Simulation summary

| Compound | System | Theory | ¹⁷O HFC principal value A<sub>ii</sub> (lowest in magnitude) [MHz] | Intermediate-magnitude principal value of the ¹⁷O hyperfine tensor [MHz] | ¹⁷O A-tensor eigenvalue of largest magnitude [MHz] | Core correction A<sub>1c</sub> to the ¹⁷O Fermi-contact hyperfine coupling [MHz] |
|---|---|---|---|---|---|---|
| corundum (aluminium oxide) | C<sub>Al</sub>–F<sub>O</sub>, charge +1, spin 1/2, about C1 symmetry, nucleus: O with 1 C at 1.39 Å and 3 Al at 1.97 to 2.19 Å, 1.39 Å from the atom with the most spin | hybrid DFT (HSE06) | 0.59 | -2.26 | -42.5 | 8.38 |